First-principles data

Crystal & Space group & Case & Functional & Remark & Total spin magnetic moment of the cell [μ_B] & Highest spin magnetic moment among all atomic sites [μ_B] \\
\hline
Na3TeH & P63/mmc, no. 194 & As at the Te position, substitution level 1/6 & mBJ & - & 1 & 0.376 \\
Y2SSe2 & Cmcm, no. 63 & Sb at the S position, substitution level 1/6 & EV93 & doubtful & 0.329 & 0.081 \\